Simulation summary

[r2SCAN] KCO2N6 (P-1): effective electron mass at 2° to the [110] direction = 2.0 m_0, effective electron mass at 18° to the [1−10] direction = 3.4 m_0, electron effective mass m_e* at 6° from the (001) normal = 18 m_0
[r2SCAN] KNa2P3O6N3H3·2H2O (P-1): electron effective mass along [001] = 0.50 m_0, electron mass in a direction 10° away from the perpendicular to the b–c plane = 0.53 m_0, electron effective mass at 16° from the b axis = 0.55 m_0
[r2SCAN+rVV10] Rb2Cd3Cl8 (C2/m): electron effective mass along b = 0.42 m_0, electron effective mass along [001] = 0.48 m_0, electron effective mass perpendicular to the bc plane = 0.53 m_0
[r2SCAN] Tl2Ag2MnO6 (C2/m): electron effective mass along b = 0.35 m_0, effective electron mass at 18° to the [101] direction = 0.43 m_0, effective electron mass at 13° to the [10−1] direction = 0.82 m_0
[r2SCAN+U] FeGa2F9 (P-3m1): effective mass of electrons in the (001) plane = 46 m_0
[r2SCAN+rVV10] Se2S (P1): m_e* (12° from [100]) = 0.23 m_0, electron effective mass m_e* at 11° from c = 0.46 m_0, conduction-band effective mass 2° off the ac-plane normal = 2.3 m_0
[r2SCAN] K2SmYO4 (P2/m): effective electron mass at 14° to the [10−1] direction = 0.64 m_0, effective electron mass at 18° to the [101] direction = 0.77 m_0, electron effective mass along b = 0.78 m_0
[r2SCAN+rVV10] K2ReI2Br4 (C2/m): electron effective mass along b = 2.2 m_0, electron effective mass m_e* at 3° from c = 2.5 m_0, electron mass in a direction 3° away from the perpendicular to the b–c plane = 18 m_0
[r2SCAN] BaMg2Ti2O7 (Imm2): electron effective mass along a = 0.92 m_0, electron effective mass along [001] = 11 m_0, electron effective mass along b = 19 m_0
[r2SCAN+rVV10] Sr3EuCl8 (I4/mmm): effective mass of electrons in the (001) plane = 0.77 m_0, electron effective mass along [001] = 0.83 m_0
[r2SCAN+rVV10] Na4Er3TmSe8 (R-3m): effective mass of electrons in the (001) plane = 0.45 m_0, electron effective mass along [001] = 0.69 m_0
[r2SCAN+rVV10] C4H14Br4N2Sn (P21/c): electron effective mass m_e* at 16° from the (001) normal = 1.3 m_0, electron effective mass along b = 2.8 m_0, m_e* (16° from [100]) = 2.9 m_0
[r2SCAN+rVV10] KCuIrBr6 (C2): effective electron mass at 12° to the [101] direction = 4.7 m_0, electron effective mass along b = 7.3 m_0, effective electron mass at 16° to the [10−1] direction = 19 m_0
[r2SCAN] RbK(N3)2 (I422): effective mass of electrons in the (001) plane = 0.95 m_0, electron effective mass along [001] = 2.7 m_0
[r2SCAN] NaSr2IO6 (P21/c): electron effective mass along b = 0.60 m_0, electron effective mass m_e* at 19° from the (001) normal = 0.67 m_0, m_e* (19° from [100]) = 0.71 m_0
[r2SCAN+rVV10] Cs4Al2S5 (P-1): effective electron mass at 19° to the [101] direction = 0.43 m_0, effective electron mass at 8° to the [1−1−1] direction = 0.54 m_0, effective electron mass at 25° to the [11−1] direction = 0.92 m_0